Calculated properties

HSE06 predicts that VGe (P2<sub>1</sub>3) has a formation energy per atom of -0.3 eV per atom.